DFT results

## VRu in P4/mmm
hybrid DFT (HSE06) results
energy of formation: -0.34 eV/atom

## In4PAs3 in Pmm2
hybrid DFT (HSE06) results
energy of formation: -0.36 eV/atom

## BaFeSO in No. 11
DFT (r2SCAN) results
energy of formation: -1.89 eV/atom

## HfThI8 in No. 119
PBEsol+SOC results
remark: doubtful: it includes the strain energy of another functional's geometry
energy of formation: -1.17 eV/atom

## Na3Hg2In3Te8 in No. 81
SCAN+rVV10 results
remark: doubtful: it includes the strain energy of another functional's geometry
energy of formation: -0.49 eV/atom

## La2Zr2BiPb in Imma
DFT (PBEsol) results
energy of formation: -0.53 eV/atom

## Ti2Pt2PbSi in No. 115
PET-OMAD-S (machine-learned potential) results
energy of formation: -0.73 eV/atom

## TiRuNiAl in No. 216
hybrid DFT (HSE06) results
energy of formation: -0.79 eV/atom

## TlSbBr6 in No. 12
DFT (r2SCAN) results
energy of formation: -0.74 eV/atom

## wolframite indium niobate
DFT (r2SCAN) results
energy of formation: -2.51 eV/atom

## ZrTeSe2S2 in No. 2
PET-MAD-S 1.6+D3(BJ) (machine-learned potential) results
energy of formation: -0.87 eV/atom

## Ga3AlP2Bi2 in No. 38
PET-OMat-S (machine-learned potential) results
energy of formation: -0.10 eV/atom

## Ta2AlC in No. 160
DFT (r2SCAN) results
energy of formation: -0.61 eV/atom

## MgHfNi2 in Fm-3m
AM05 results
energy of formation: -0.34 eV/atom

## Sr3AgPd2Zn3Ga3 in Cm
DFT (r2SCAN) results
energy of formation: -0.47 eV/atom

## Cu3GeN in No. 221
MS2 results
energy of formation: 0.42 eV/atom

## PTeS in No. 12
DFT (PBEsol) results
energy of formation: -0.01 eV/atom

## MgZnGeO4 in Cmc21
MS1 results
energy of formation: -1.91 eV/atom

## Y6P3Te2S in No. 12
DFT (PBEsol) results
energy of formation: -1.72 eV/atom

## Hf3S2SeTe3 in No. 146
r2SCAN+rVV10 results
remark: doubtful: it includes the strain energy of another functional's geometry
energy of formation: -1.36 eV/atom

## TiTaAl6 in No. 123
MS-PBEl results
energy of formation: -0.36 eV/atom

## Mo2IrRh in P4/mmm
DFT (r2SCAN) results
energy of formation: -0.26 eV/atom

## La3C2 in No. 164
DFT (PBEsol) results
energy of formation: -0.05 eV/atom

## BeZnPb2P2As2 in No. 1
r2SCAN+SOC results
remark: doubtful: it includes the strain energy of another functional's geometry
energy of formation: -0.09 eV/atom

## PbGe2Si5 in No. 8
vdW-DF3-opt2 results
energy of formation: 0.16 eV/atom

## MoSeTe in No. 186
rVV10 results
energy of formation: -0.20 eV/atom

## Ti2Nb2Ru in No. 166
MACE-MPA-0 (machine-learned potential) results
energy of formation: -0.19 eV/atom

## LaIr2B2 in No. 70
hybrid DFT (HSE06) results
energy of formation: -0.88 eV/atom

## BaSbO3 in No. 148
DFT (r2SCAN) results
energy of formation: -2.20 eV/atom

## CaMgLa2 in Fm-3m
hybrid DFT (HSE06) results
energy of formation: -0.01 eV/atom

## InBPAs in No. 25
DFT (r2SCAN) results
energy of formation: 0.04 eV/atom

## Ti3AuN2 in No. 194
MACE-MPA-0 (machine-learned potential) results
energy of formation: -1.34 eV/atom